First-principles data

Formula; System; Method; Remark; Result
an adlayer of dmbd on Ru(10-11); 0.93 nm² cell, dmbd: 2,3-dimethylbutadiene; rev-vdW-DF2; "not checked against measurements; a forced packing, past saturation"; mean adsorption energy per adsorbate at 4.3 per nm² (negative values mean binding) -0.87 eV
an adlayer of CH3 on Al/Ir-terminated IrAl(110); 1.02 nm² cell; optB88-vdW//rev-vdW-DF2; not checked against measurements; "mean adsorption energy per adsorbate at 9.8 per nm² (negative values mean binding) -1.77 eV; mean adsorption energy per adsorbate at 10.8 per nm² (negative values mean binding) -1.61 eV; mean adsorption energy per adsorbate at 11.7 per nm² (negative values mean binding) -1.46 eV"
adlayer of CO on Si-terminated IrSi(011) (axes b < a < c); cell cross-section 1.57 nm^2; rev-vdW-DF2; "not checked against measurements; the surface itself rearranges; at best metastable in rev-vdW-DF2; a forced packing, past saturation"; mean adsorption energy per adsorbate at 15.3 per nm² (negative values mean binding) -0.40 eV
CH3 adsorbed on Mo(110); cell cross-section 1.12 nm^2; optB88-vdW//rev-vdW-DF2; a forced packing, past saturation; mean adsorption energy per adsorbate at 11.6 per nm² (negative values mean binding) -1.69 eV
layer of CH3 adsorbed on the silicon-terminated (10-11) face of hexagonal-phase MoSi2; cell cross-section 1.07 nm^2; RPBE//rev-vdW-DF2; "not checked against measurements; lies above a mixture of thinner and denser layers in rev-vdW-DF2"; mean adsorption energy per adsorbate at 7.5 per nm² (negative values mean binding) -1.66 eV
chd (1,3-cyclohexadiene) adsorbed on Ir(211); 1.82 nm² cell, chd: 1,3-cyclohexadiene; optB88-vdW//rev-vdW-DF2; not checked against measurements; "mean adsorption energy per adsorbate at 0.5 per nm² (negative values mean binding) -3.33 eV; mean adsorption energy per adsorbate at 1.1 per nm² (negative values mean binding) -3.30 eV; mean adsorption energy per adsorbate at 1.6 per nm² (negative values mean binding) -3.23 eV; mean adsorption energy per adsorbate at 2.2 per nm² (negative values mean binding) -3.19 eV; mean adsorption energy per adsorbate at 2.7 per nm² (negative values mean binding) -2.53 eV; mean adsorption energy per adsorbate at 3.3 per nm² (negative values mean binding) -2.01 eV"
adlayer of chd on Ru/Si-terminated CsCl-type RuSi(110); 1.7 nm² cell, chd: 1,3-cyclohexadiene; r2SCAN+rVV10//rev-vdW-DF2; "not checked against measurements; at best metastable in rev-vdW-DF2; a forced packing, past saturation"; mean adsorption energy per adsorbate at 4.1 per nm² (negative values mean binding) -0.32 eV